DFT results

crystal & symmetry & method & stiffness coefficient c11 [GPa] & stiffness coefficient c12 [GPa] & stiffness coefficient c13 [GPa] & stiffness coefficient c33 [GPa] & stiffness coefficient c44 [GPa] & stiffness coefficient c14 [GPa] \\
\hline
Sc4NiRh2Pt & R-3m & DFT-r2SCAN & 212 & 109 & 100 & 214 & 41.6 & -11.3 \\